Computed values

With Boltzmann equation in r2SCAN, we obtain for half-Heusler HfPtGe [F-43m] (temperature: 300) a mean lattice thermal conductivity in r2SCAN at 300 K of 18.6 W/(m K), a lattice thermal conductivity in its worst direction at 300 K by the Boltzmann equation in r2SCAN of 18.57 W/(m K), a ratio of the best direction's lattice thermal conductivity to the worst's at 300 K by the Boltzmann equation in r2SCAN of 1.00, a mean width of the phonons, as a share of their frequency, at 300 K by the Boltzmann equation in r2SCAN of 0.36 % and a share of the lattice thermal conductivity that is tunnelling between modes at 300 K by the Boltzmann equation in r2SCAN of 0.56 %.
With Boltzmann equation in r2SCAN, we obtain for CO2 [I-42d] (temperature: 300) a mean lattice thermal conductivity in r2SCAN at 300 K of 127.7 W/(m K), a lattice thermal conductivity in its worst direction at 300 K by the Boltzmann equation in r2SCAN of 125.26 W/(m K), a ratio of the best direction's lattice thermal conductivity to the worst's at 300 K by the Boltzmann equation in r2SCAN of 1.06, a mean width of the phonons, as a share of their frequency, at 300 K by the Boltzmann equation in r2SCAN of 0.36 % and a share of the lattice thermal conductivity that is tunnelling between modes at 300 K by the Boltzmann equation in r2SCAN of 0.29 %.
With Boltzmann equation in r2SCAN, we obtain for Be7SiN6 [Pmm2] (temperature: 300) a mean lattice thermal conductivity in r2SCAN at 300 K of 41.0 W/(m K), a lattice thermal conductivity in its worst direction at 300 K by the Boltzmann equation in r2SCAN of 30.39 W/(m K), a ratio of the best direction's lattice thermal conductivity to the worst's at 300 K by the Boltzmann equation in r2SCAN of 1.87, a mean width of the phonons, as a share of their frequency, at 300 K by the Boltzmann equation in r2SCAN of 0.70 % and a share of the lattice thermal conductivity that is tunnelling between modes at 300 K by the Boltzmann equation in r2SCAN of 1.30 %.
Calculations on Ga2Rh4O9 [P-3c1] (temperature: 300) with Boltzmann equation in r2SCAN yield a mean lattice thermal conductivity in r2SCAN at 300 K of 25.0 W/(m K), a lattice thermal conductivity in its worst direction at 300 K by the Boltzmann equation in r2SCAN of 21.96 W/(m K), a ratio of the best direction's lattice thermal conductivity to the worst's at 300 K by the Boltzmann equation in r2SCAN of 1.21, a mean width of the phonons, as a share of their frequency, at 300 K by the Boltzmann equation in r2SCAN of 0.85 % and a share of the lattice thermal conductivity that is tunnelling between modes at 300 K by the Boltzmann equation in r2SCAN of 1.80 %.
With Boltzmann equation in r2SCAN, we obtain for ordered PdI1.5Br0.5 [P-4] (temperature: 300) a mean lattice thermal conductivity in r2SCAN at 300 K of 0.69 W/(m K), a lattice thermal conductivity in its worst direction at 300 K by the Boltzmann equation in r2SCAN of 0.46 W/(m K), a ratio of the best direction's lattice thermal conductivity to the worst's at 300 K by the Boltzmann equation in r2SCAN of 2.45, a mean width of the phonons, as a share of their frequency, at 300 K by the Boltzmann equation in r2SCAN of 2.19 % and a share of the lattice thermal conductivity that is tunnelling between modes at 300 K by the Boltzmann equation in r2SCAN of 19.36 %.
With Boltzmann equation in r2SCAN, we obtain for ZrPtGe [P6_3mc] (temperature: 300) a mean lattice thermal conductivity in r2SCAN at 300 K of 6.82 W/(m K), a lattice thermal conductivity in its worst direction at 300 K by the Boltzmann equation in r2SCAN of 4.93 W/(m K), a ratio of the best direction's lattice thermal conductivity to the worst's at 300 K by the Boltzmann equation in r2SCAN of 1.57, a mean width of the phonons, as a share of their frequency, at 300 K by the Boltzmann equation in r2SCAN of 0.70 % and a share of the lattice thermal conductivity that is tunnelling between modes at 300 K by the Boltzmann equation in r2SCAN of 1.00 %.
Calculations on wurtzite AlN [P63mc] (temperature: 300) with Boltzmann equation in r2SCAN yield a mean lattice thermal conductivity in r2SCAN at 300 K of 337.0 W/(m K), a lattice thermal conductivity in its worst direction at 300 K by the Boltzmann equation in r2SCAN of 311.45 W/(m K), a ratio of the best direction's lattice thermal conductivity to the worst's at 300 K by the Boltzmann equation in r2SCAN of 1.12, a mean width of the phonons, as a share of their frequency, at 300 K by the Boltzmann equation in r2SCAN of 0.20 % and a share of the lattice thermal conductivity that is tunnelling between modes at 300 K by the Boltzmann equation in r2SCAN of 0.00 %. Experiment gives it a thermal conductivity of 170 W/(m K) (packaging ceramic).
With Boltzmann equation in r2SCAN, we obtain for normal spinel MgGa2O4 (temperature: 300) a mean lattice thermal conductivity in r2SCAN at 300 K of 22.5 W/(m K), a lattice thermal conductivity in its worst direction at 300 K by the Boltzmann equation in r2SCAN of 22.45 W/(m K), a ratio of the best direction's lattice thermal conductivity to the worst's at 300 K by the Boltzmann equation in r2SCAN of 1.00, a mean width of the phonons, as a share of their frequency, at 300 K by the Boltzmann equation in r2SCAN of 1.43 % and a share of the lattice thermal conductivity that is tunnelling between modes at 300 K by the Boltzmann equation in r2SCAN of 3.59 %. When MgGa2O4 (Fd-3m) is measured, the thermal conductivity is 16.26 W/(m K) (spinel, single crystal, 298 K).
With Boltzmann equation in r2SCAN, we obtain for GaAl2As3 [P3m1] (temperature: 300) a mean lattice thermal conductivity in r2SCAN at 300 K of 46.2 W/(m K), a lattice thermal conductivity in its worst direction at 300 K by the Boltzmann equation in r2SCAN of 37.17 W/(m K), a ratio of the best direction's lattice thermal conductivity to the worst's at 300 K by the Boltzmann equation in r2SCAN of 1.36, a mean width of the phonons, as a share of their frequency, at 300 K by the Boltzmann equation in r2SCAN of 0.31 % and a share of the lattice thermal conductivity that is tunnelling between modes at 300 K by the Boltzmann equation in r2SCAN of 0.30 %.
Calculations on CuZn2GaS4 [I-4] (temperature: 300) with Boltzmann equation in r2SCAN yield a mean lattice thermal conductivity in r2SCAN at 300 K of 15.6 W/(m K), a lattice thermal conductivity in its worst direction at 300 K by the Boltzmann equation in r2SCAN of 15.53 W/(m K), a ratio of the best direction's lattice thermal conductivity to the worst's at 300 K by the Boltzmann equation in r2SCAN of 1.02, a mean width of the phonons, as a share of their frequency, at 300 K by the Boltzmann equation in r2SCAN of 2.12 % and a share of the lattice thermal conductivity that is tunnelling between modes at 300 K by the Boltzmann equation in r2SCAN of 1.01 %.
With Boltzmann equation in r2SCAN, we obtain for HfSnO4 [P2/c] (temperature: 300) a mean lattice thermal conductivity in r2SCAN at 300 K of 15.9 W/(m K), a lattice thermal conductivity in its worst direction at 300 K by the Boltzmann equation in r2SCAN of 12.52 W/(m K), a ratio of the best direction's lattice thermal conductivity to the worst's at 300 K by the Boltzmann equation in r2SCAN of 1.50, a mean width of the phonons, as a share of their frequency, at 300 K by the Boltzmann equation in r2SCAN of 1.09 % and a share of the lattice thermal conductivity that is tunnelling between modes at 300 K by the Boltzmann equation in r2SCAN of 1.95 %.
Calculations on Mg2Zr5O12 [P-1] (temperature: 300) with Boltzmann equation in r2SCAN yield a mean lattice thermal conductivity in r2SCAN at 300 K of 4.18 W/(m K), a lattice thermal conductivity in its worst direction at 300 K by the Boltzmann equation in r2SCAN of 3.45 W/(m K), a ratio of the best direction's lattice thermal conductivity to the worst's at 300 K by the Boltzmann equation in r2SCAN of 1.46, a mean width of the phonons, as a share of their frequency, at 300 K by the Boltzmann equation in r2SCAN of 3.18 % and a share of the lattice thermal conductivity that is tunnelling between modes at 300 K by the Boltzmann equation in r2SCAN of 17.12 %.
Calculations on Y3Sc2Al3O12 [Ia-3d] (temperature: 300) with Boltzmann equation in r2SCAN yield a mean lattice thermal conductivity in r2SCAN at 300 K of 6 W/(m K), a lattice thermal conductivity in its worst direction at 300 K by the Boltzmann equation in r2SCAN of 5.99 W/(m K), a ratio of the best direction's lattice thermal conductivity to the worst's at 300 K by the Boltzmann equation in r2SCAN of 1.00, a mean width of the phonons, as a share of their frequency, at 300 K by the Boltzmann equation in r2SCAN of 1.52 % and a share of the lattice thermal conductivity that is tunnelling between modes at 300 K by the Boltzmann equation in r2SCAN of 19.62 %. In the lab, it shows a thermal conductivity of 8.5 W/(m K) (garnet, 298 K, undoped).
Calculations on Mg5Al6O14 [P-1] (temperature: 300) with Boltzmann equation in r2SCAN yield a mean lattice thermal conductivity in r2SCAN at 300 K of 11.8 W/(m K), a lattice thermal conductivity in its worst direction at 300 K by the Boltzmann equation in r2SCAN of 10.80 W/(m K), a ratio of the best direction's lattice thermal conductivity to the worst's at 300 K by the Boltzmann equation in r2SCAN of 1.19, a mean width of the phonons, as a share of their frequency, at 300 K by the Boltzmann equation in r2SCAN of 1.25 % and a share of the lattice thermal conductivity that is tunnelling between modes at 300 K by the Boltzmann equation in r2SCAN of 10.65 %.
With Boltzmann equation in r2SCAN, we obtain for RbSc5Te8 [C2/m] (temperature: 300) a mean lattice thermal conductivity in r2SCAN at 300 K of 0.62 W/(m K), a lattice thermal conductivity in its worst direction at 300 K by the Boltzmann equation in r2SCAN of 0.39 W/(m K), a ratio of the best direction's lattice thermal conductivity to the worst's at 300 K by the Boltzmann equation in r2SCAN of 2.35, a mean width of the phonons, as a share of their frequency, at 300 K by the Boltzmann equation in r2SCAN of 6.40 % and a share of the lattice thermal conductivity that is tunnelling between modes at 300 K by the Boltzmann equation in r2SCAN of 24.00 %.
With Boltzmann equation in r2SCAN, we obtain for RbMoSbO6 [P41] (temperature: 300) a mean lattice thermal conductivity in r2SCAN at 300 K of 1.44 W/(m K), a lattice thermal conductivity in its worst direction at 300 K by the Boltzmann equation in r2SCAN of 1.36 W/(m K), a ratio of the best direction's lattice thermal conductivity to the worst's at 300 K by the Boltzmann equation in r2SCAN of 1.18, a mean width of the phonons, as a share of their frequency, in r2SCAN at 300 K of 3.3 % and a share of the lattice thermal conductivity that is tunnelling between modes at 300 K by the Boltzmann equation in r2SCAN of 40.00 %.
Calculations on Lu2O3 [R-3c] (temperature: 300) with Boltzmann equation in r2SCAN yield a mean lattice thermal conductivity in r2SCAN at 300 K of 15.6 W/(m K), a lattice thermal conductivity in its worst direction at 300 K by the Boltzmann equation in r2SCAN of 15.26 W/(m K), a ratio of the best direction's lattice thermal conductivity to the worst's at 300 K by the Boltzmann equation in r2SCAN of 1.04, a mean width of the phonons, as a share of their frequency, at 300 K by the Boltzmann equation in r2SCAN of 1.71 % and a share of the lattice thermal conductivity that is tunnelling between modes at 300 K by the Boltzmann equation in r2SCAN of 1.76 %. Experimentally, Lu2O3 (bixbyite, Ia-3) has a thermal conductivity of 12.6 W/(m K).
With Boltzmann equation in r2SCAN, we obtain for ordered LiZnIn0.5Ga0.5P2 [Pmm2] (temperature: 300) a mean lattice thermal conductivity in r2SCAN at 300 K of 10.7 W/(m K), a lattice thermal conductivity in its worst direction at 300 K by the Boltzmann equation in r2SCAN of 8.40 W/(m K), a ratio of the best direction's lattice thermal conductivity to the worst's at 300 K by the Boltzmann equation in r2SCAN of 1.44, a mean width of the phonons, as a share of their frequency, at 300 K by the Boltzmann equation in r2SCAN of 1.84 % and a share of the lattice thermal conductivity that is tunnelling between modes at 300 K by the Boltzmann equation in r2SCAN of 1.29 %.
Calculations on GaSi4As [Imm2] (temperature: 300) with Boltzmann equation in r2SCAN yield a mean lattice thermal conductivity in r2SCAN at 300 K of 46.0 W/(m K), a lattice thermal conductivity in its worst direction at 300 K by the Boltzmann equation in r2SCAN of 37.91 W/(m K), a ratio of the best direction's lattice thermal conductivity to the worst's at 300 K by the Boltzmann equation in r2SCAN of 1.56, a mean width of the phonons, as a share of their frequency, at 300 K by the Boltzmann equation in r2SCAN of 0.37 % and a share of the lattice thermal conductivity that is tunnelling between modes at 300 K by the Boltzmann equation in r2SCAN of 0.27 %.
Calculations on MgBe4Se5 [I-4] (temperature: 300) with Boltzmann equation in r2SCAN yield a mean lattice thermal conductivity in r2SCAN at 300 K of 28.2 W/(m K), a lattice thermal conductivity in its worst direction at 300 K by the Boltzmann equation in r2SCAN of 28.12 W/(m K), a ratio of the best direction's lattice thermal conductivity to the worst's at 300 K by the Boltzmann equation in r2SCAN of 1.01, a mean width of the phonons, as a share of their frequency, at 300 K by the Boltzmann equation in r2SCAN of 0.51 % and a share of the lattice thermal conductivity that is tunnelling between modes at 300 K by the Boltzmann equation in r2SCAN of 0.45 %.
Calculations on Al2GeTe [I-42d] (temperature: 300) with Boltzmann equation in r2SCAN yield a mean lattice thermal conductivity in r2SCAN at 300 K of 22.4 W/(m K), a lattice thermal conductivity in its worst direction at 300 K by the Boltzmann equation in r2SCAN of 21.44 W/(m K), a ratio of the best direction's lattice thermal conductivity to the worst's at 300 K by the Boltzmann equation in r2SCAN of 1.06, a mean width of the phonons, as a share of their frequency, at 300 K by the Boltzmann equation in r2SCAN of 0.70 % and a share of the lattice thermal conductivity that is tunnelling between modes at 300 K by the Boltzmann equation in r2SCAN of 1.00 %.
Calculations on PtGeS [Pca2_1] (temperature: 300) with Boltzmann equation in r2SCAN yield a mean lattice thermal conductivity in r2SCAN at 300 K of 22.7 W/(m K), a lattice thermal conductivity in its worst direction at 300 K by the Boltzmann equation in r2SCAN of 19.04 W/(m K), a ratio of the best direction's lattice thermal conductivity to the worst's at 300 K by the Boltzmann equation in r2SCAN of 1.36, a mean width of the phonons, as a share of their frequency, at 300 K by the Boltzmann equation in r2SCAN of 0.29 % and a share of the lattice thermal conductivity that is tunnelling between modes at 300 K by the Boltzmann equation in r2SCAN of 0.22 %.
Calculations on FeRuP8 [C2] (temperature: 300) with Boltzmann equation in r2SCAN yield a mean lattice thermal conductivity in r2SCAN at 300 K of 38.2 W/(m K), a lattice thermal conductivity in its worst direction at 300 K by the Boltzmann equation in r2SCAN of 34.56 W/(m K), a ratio of the best direction's lattice thermal conductivity to the worst's at 300 K by the Boltzmann equation in r2SCAN of 1.24, a mean width of the phonons, as a share of their frequency, at 300 K by the Boltzmann equation in r2SCAN of 0.23 % and a share of the lattice thermal conductivity that is tunnelling between modes at 300 K by the Boltzmann equation in r2SCAN of 0.18 %.
With Boltzmann equation in r2SCAN, we obtain for GaSiCN [R3m] (temperature: 300) a mean lattice thermal conductivity in r2SCAN at 300 K of 162.2 W/(m K), a lattice thermal conductivity in its worst direction at 300 K by the Boltzmann equation in r2SCAN of 130.16 W/(m K), a ratio of the best direction's lattice thermal conductivity to the worst's at 300 K by the Boltzmann equation in r2SCAN of 1.37, a mean width of the phonons, as a share of their frequency, at 300 K by the Boltzmann equation in r2SCAN of 0.30 % and a share of the lattice thermal conductivity that is tunnelling between modes at 300 K by the Boltzmann equation in r2SCAN of 0.00 %.